Simulation summary

HfSi2 (C2/c), Zn substituting for Si (next to 6 Hf and 2 Si), 1 in 20 | PET-OMat-S (machine-learned potential) | substitutional energy: 0.3 eV
VTa₂NbC₄ (R3̄m), molybdenum replacing niobium, 1 out of 4 | PET-OMat-S (machine-learned potential) | substitutional energy: 1.2 eV
Li2O (Pnma), Si substituting for Li (4-fold site), 1 in 32 | PET-OMat-S (machine-learned potential) | substitutional energy: 3.5 eV
Ba₂Nb₅O₉ (P4/mmm), lead replacing niobium (5-fold site), 1 out of 10 | DFT-r2SCAN | substitutional energy: 5.3 eV
SrMg₉Ag₂ (P6/mmm), lead replacing silver, 1 out of 12 | DFT-r2SCAN (remark: doubtful) | substitutional energy: 0.0 eV
TiNb₈ (I4/mmm), tantalum replacing niobium (next to 6 Nb and 2 Ti), 1 out of 24 | DFT-PBEsol | substitutional energy: 0.0 eV
ordered In₀.₅Ga₀.₃₇₅Al₀.₁₂₅Sb (Pm), silicon replacing gallium (site 1 of 3), 1 out of 6 | BEEF-vdW (remark: doubtful: it includes the strain energy of another functional's geometry) | substitutional energy: 1.2 eV
Ga₂AlBN₄ (P4̄2m), indium replacing boron, 1 out of 4 | DFT-r2SCAN | substitutional energy: 1.2 eV